Calculated properties

| Compound | Symmetry | System | Method | Remark | Result |
|---|---|---|---|---|---|
| second TS in the cleavage of the Hf-N linkage of the HfF3-NHHf(OH)3 cluster by H3PO4 in water, modelling the surface oxide on an Hf nitride | - | 3 further explicit waters, etchant at 1 mol/L, a path on which the metal first binds the new group; at this point: Hf-N breaks | B3LYP-D4/C-PCM | - | Hf(central)–N(leaving) bond length 3.276 Å; imaginary frequency magnitude 100 cm-1 |
| O vacancy with added NH near the a-Al2O3/a-InGaZnO4 interface | - | 0.7 Å into the amorphous InGaZnO4 from interface 2 | HISS | one site in one model; shallow levels aren't counted; the passivant doesn't stay bonded at the defect; includes a wider rearrangement of the stack; a more oxidized form may be more stable; a charge that is stable in HSE06 wasn't tried in r2SCAN | q(E_F = E_VBM), a-InGaZnO4 6 e |
| oxygen vacancy near the a-SiO2/β-Ga2O3(-201) interface | - | 1.7 Å into the β-Ga2O3 from interface 2, at a site bonded to 3 Ga | HISS | one site in one model; a metastable level in HSE06; a nearby site is lower; a lower state of another sort isn't counted; includes a wider rearrangement of the stack; not converged with the cell's size; the same calculation in HSE06 missed its lab check | ε(+2/+1) above the β-Ga2O3 valence band maximum 3.68 eV |
| bare (110) surface of RuAl | - | ordered monolayer of the carboxylic acid C13H23F3O2 (R-COOH → RCOO* + ½ H2, R = 12,12,12-trifluorododecyl) | BEEF-vdW on rev-vdW-DF2 geometries | this kind of calculation missed its lab check; r2SCAN+rVV10's magnetism here may be an artefact | energetically most favourable coverage on a per-molecule basis, of 3.19 and 3.99 3.99 molecules/nm² |
| MgO | - | defect pair of a nitrogen-on-oxygen substitution and a boron-on-magnesium substitution, charge 0, atom: N with 1 B at 1.41 Å and 5 Mg at 2.12 to 2.28 Å, part of the defect | PBEsol ΔSCF on r²SCAN geometries | such values missed their lab check | ΔE_B(N 1s) relative to N_O (q = -1) 2.31 eV |
| α-cristobalite SiO2(101) with 4.9 single silanols per nm² | - | band of the Si-O stretch of OH bonded to Hf and Si (one mode per cell) at the reacting site before the step Hf-O-H* + SiMe3(NMe2) → Hf-O-SiMe3* + HNMe2 (earlier: HfCl4 binds at O-H and loses Cl as HCl, then H2O replaces the grafted group's Cl with OH, releasing HCl (three times)), 1.6 nm² cell | rev-vdW-DF2 | - | bond length averaged over the stretching bonds 1.682 Å |
| W2N | #141 | silicon interstitial | PBEsol on r²SCAN geometries | not checked against measurements; the host's order may not be its lowest; a lower, disordered structure isn't counted | Si defect formation energy (reference: elemental bulk Si) 4.27 eV |
| AlN | - | defect pair of the nitrogen vacancy and a germanium-on-aluminum substitution, charge -1, spin 1/2, about Cs symmetry, nucleus: Al with 4 N at 1.86 to 1.90 Å, 5.27 Å from the atom with the most spin, mean of 2 alike | PBEsol on HSE06 geometries | this charge is never the stable one; rough, as it's sensitive to the k-mesh; the isotropic part lacks core polarization | isotropic ²⁷Al HFCC 15.9 MHz; ²⁷Al anisotropic hyperfine constant b (A∥ = a + 2b) 1.55 MHz |
| added K atom in a-Pd80Si20 | - | relaxed from the largest voids, mean over sites | r²SCAN | not checked against measurements; a learned potential made the glass | formation energy in the K-rich limit (bulk K reference) 1.72 eV; E_sol(TS) of the lowest-barrier hop, ref. bulk K 3.01 eV |
| H2* dissociation to 2 H* on IrAl(110) (Al/Ir termination, 8.8 CH3/nm² precoverage) | - | 1.02 nm² cell | optB88-vdW//rev-vdW-DF2 | the same calculation in rev-vdW-DF2 missed its lab check on clean surfaces' barriers; the barrier may be too low, as DFT didn't follow the whole path; the clean surface's value is doubtful; it binds differently on the clean surface | ΔE_a,app (covered − clean), with gas-phase reference states 1.29 eV |
| W on Hf's site near the interface of amorphous HfO2 on monolayer WSe2 | - | 2.7 Å into the amorphous HfO2 from interface 1, at a site bonded to 7 O | HSE06+D3(BJ) | one site in one model; shallow levels aren't counted | q_stable at E_F = E_V(monolayer WSe2) 2 e; charge state with the lowest formation energy for E_F at the CBM of ML WSe2 0.00 e |
| bare TiO2 anatase (101) surface | - | surface Ti atom (bonded to 5 O, and to O of the adsorbate; 0.7 Å below the adsorbate-free surface's top heavy atom) beside intact adsorbed EtCOOH, coverage 0.86 per nm² | PBEsol ΔSCF on r²SCAN+rVV10 geometries | less sure for a transition metal in a compound | Ti 2p3/2 binding energy shift relative to the substrate peak 0.12 eV |